Calculated properties

According to HSE06, WRuCu2 [I-4m2, tetragonal] has a D(E) averaged from about 0.2 eV below to about 0.2 eV above EF of 0.297 states/eV per atom and an average electron speed at the Fermi level of 4.043 10⁵ m/s.
At the vdW-DF-cx level, Sn2GaSbS5 [R3m] (remark: doubtful: it includes the strain energy of another functional's geometry) shows a ΔHf of -0.47 eV/atom.
At the PET-MAD-S 1.6 (machine-learned potential) level, SrAg6F8 [R-3, rhombohedral] (remark: without LO-TO splitting) shows a highest-frequency Γ mode without LO–TO splitting of 377 cm⁻¹.
According to LDA, KLaSeTe [R3m, rhombohedral] has a conduction-band effective mass of 0.53 m_e.